Simulation summary

## CoNi2Cu intermetallic (R-3m)
r²SCAN results
volume: 11 Å³/atom

## NaSrP (sodium strontium phosphide) (P-62m)
r²SCAN+rVV10 results
bulk modulus: 42 GPa

## PdAu2SiSe4 (Ibam), temperature: 300
Boltzmann equation in r²SCAN+rVV10 results
mean lattice thermal conductivity at 300 K by the Boltzmann equation in r2SCAN: 2.12 W/(m K)
lattice thermal conductivity in its worst direction at 300 K by the Boltzmann equation in r2SCAN: 0.78 W/(m K)
ratio of the best direction's lattice thermal conductivity to the worst's at 300 K by the Boltzmann equation in r2SCAN: 3.74
mean width of the phonons, as a share of their frequency, at 300 K by the Boltzmann equation in r2SCAN: 2.58 %
share of the lattice thermal conductivity that is tunnelling between modes at 300 K by the Boltzmann equation in r2SCAN: 3.34 %

## K2B2S5 (Pbcn), temperature: 300
r²SCAN results
lattice thermal conductivity in its best direction at 300 K by the Boltzmann equation in r2SCAN: 0.50 W/(m K)
mean lattice thermal conductivity with one isotope of each element at 300 K by the Boltzmann equation in r2SCAN: 0.48 W/(m K)
share of the heat-carrying phonons' scattering that is by four-phonon collisions at 300 K by the Boltzmann equation in r2SCAN: 22.7 %
free path beyond which half of the heat is carried at 300 K by the Boltzmann equation in r2SCAN: 6.6 nm
lattice thermal conductivity along a at 300 K by the Boltzmann equation in r2SCAN: 0.46 W/(m K)
lattice thermal conductivity along b at 300 K by the Boltzmann equation in r2SCAN: 0.50 W/(m K)

## Sr3SiO5 (P4/ncc)
HSE06, on the structure from r²SCAN results
electronic permittivity in HSE06: 3.10

## Mg3MoO6 (magnesium molybdenum oxide) (R3)
r²SCAN, at 300 K with vibrations results
volume at 300 K with vibrations by r2SCAN: 10.61 Å³ per atom

## elpasolite Cs2NaBiF6
r²SCAN results
net magnetic moment: 0.0 μB/atom

## InAl2Sb3 (indium aluminum antimonide) (P3m1)
r²SCAN+rVV10 results
bulk modulus: 53 GPa

## NaNi6O12 (sodium nickel oxide) (P-31m)
r²SCAN results
volume: 11 Å³/atom

## Ba3Cu26O16 (C222)
r²SCAN+U results
density: 5.76 g/cm³
energy above competing phases: 32 meV/atom

## VO (vanadium oxide) (P63/mmc), temperature: 300
Boltzmann equation in r²SCAN+U results
remark: without scattering by spins
mean lattice thermal conductivity in r2SCAN+U at 300 K: 57.5 W/(m K)
lattice thermal conductivity in its worst direction at 300 K by the Boltzmann equation in r2SCAN+U: 55.81 W/(m K)
ratio of the best direction's lattice thermal conductivity to the worst's at 300 K by the Boltzmann equation in r2SCAN+U: 1.09

## AlTa3O6 (aluminum tantalum oxide) (P63/mcm)
r²SCAN results
volume: 11 Å³/atom

## Mn2FeGa intermetallic (Imm2), (100) slab
r²SCAN results
surface energy: 1.7 J/m2

## KBaFeWO5F (Imm2)
r²SCAN+U results
density: 6.33 g/cm³
energy above competing phases: 29 meV/atom

## SrAg2SiS4 (I-42m)
r²SCAN results
formation energy: -1.0 eV/atom

## V2O5 (vanadium oxide) (P21/m)
r²SCAN+U+rVV10 results
density: 3.54 g/cm³
energy above competing phases: 23 meV/atom
lab value: V2O5 (orthorhombic, Pmmn): density = 3.371 g/cm³ (293 K, calculated from X-ray cell)